Calculated properties

Cd<sub>3</sub>HgSeS<sub>2</sub>Te in Cm, #8 | PET-MAD-S 1.6 (machine-learned potential) | polycrystalline transverse sound velocity: 1.553 km/s | Debye temperature from elastic constants: 170.3 K
Pt8NiAg in P2/m | PET-OMat-S (machine-learned potential) | polycrystalline transverse sound velocity: 1.675 km/s | Debye temperature from elastic constants: 226.8 K
Ag2Zn2AlInSe6 in P1 | PBEsol | polycrystalline transverse sound velocity: 1.890 km/s | Debye temperature from elastic constants: 217.8 K
CaMg<sub>7</sub> in P-6m2, #187 | PBEsol | polycrystalline transverse sound velocity: 2.685 km/s | Debye temperature from elastic constants: 308.5 K
Sr<sub>4</sub>Pd<sub>3</sub>PtAs<sub>4</sub> in C2, #5 | MACE-MPA-0 (machine-learned potential) | polycrystalline transverse sound velocity: 1.994 km/s | Debye temperature from elastic constants: 230.3 K
Cd<sub>2</sub>HgZnTe<sub>4</sub> in Pm, #6 | LDA | polycrystalline transverse sound velocity: 1.617 km/s | Debye temperature from elastic constants: 170.3 K
KTlInNbTe<sub>4</sub> in I222, #23 | PBEsol | polycrystalline transverse sound velocity: 0.949 km/s | Debye temperature from elastic constants: 97.92 K
In<sub>4</sub>AlP<sub>5</sub> in Imm2, #44 | PBEsol | polycrystalline transverse sound velocity: 2.808 km/s | Debye temperature from elastic constants: 322.1 K